Calculated properties

Within optB88-vdW//r²SCAN+rVV10, the reaction O-H* + HfCl4 → O-HfCl3* + HCl at a full inhibitor layer of CF3C2H4SH (bound by CF3C2H4SH + OH* → C3H4SF3* + H2O; 3.3 per nm²), less one molecule per cell, on amorphous HfO2 with 6.7 OH per nm² (1.19 nm² cell) (remark: not checked against measurements; one patch of a glass that a learned potential made) is found to have a transition-state energy (relative to the separated reactants) of -0.74 eV, an activation barrier (from the adsorbed state) of 0.79 eV, a shift of the transition-state energy by the inhibitor (inhibited less uninhibited surface, each at its best site) of 0.75 eV, a reaction energy (from the separated reactants to the adsorbed products) of -0.90 eV and a reaction energy (from the separated reactants to the separated products) of -0.60 eV.
Within optB88-vdW//r²SCAN+rVV10, bis(cyclopentadienyl)ruthenium adsorbed on a-Al2O3 (F coverage: 7.2 nm⁻²) (surface cell area 1.11 nm²) (remark: not checked against measurements; one patch of a glass that a learned potential made; the slab has a lower form) is found to have a molecular adsorption energy (negative if bound) of -1.08 eV.
Within transition-state theory on r²SCAN+rVV10, the reaction WOCl4 → WOCl3* + Cl* at a full inhibitor layer of butanethiol (bound by BuSH → C4H9S* + ½ H2; 5.6 per nm²), less one molecule per cell, on bare TiN(100) (1.78 nm² cell, gas at 10 Pa) (remark: not checked against measurements; other bonds change too; the adsorbed precursor is ionized, so this holds only at about one per cell; the inhibitors move aside, over an unknown barrier; the reference layer relaxed to a lower form; the top may be a constrained point on the way into the layer; with estimated vibrations) is found to have a log10 of the prefactor of the reaction from the adsorbed state in s⁻¹ (400 °C) of 11.2 and a log10 of the rate constant of the reaction from the adsorbed state in s⁻¹ (400 °C) of 5.5.
Bis(ethylcyclopentadienyl)ruthenium adsorbed on a full inhibitor layer of phenylphosphonic acid (bound by PhPO3H2 → PC6H6O3* + ½ H2; 1.9 per nm²), less one molecule per cell, on clean Ru(0001) (surface cell area 1.57 nm²) was studied in r²SCAN+rVV10 (remark: not checked against measurements), where its molecular adsorption energy (negative if bound) equals -1.44 eV.